First-principles data

At the PBE level, beryllium zinc oxide (BeZnO₂) (P3m1) (-1.5% [11̄00] uniaxial strain, lateral dimensions fixed) shows a lowest q = 0 optical phonon frequency ν_opt (minus sign if imaginary) of 175.4 cm^-1 and an average high-frequency dielectric constant of 3.855.

At the PBE level, SnSiO4 (I-4) shows a ΔHf of -1.91 eV atom⁻¹.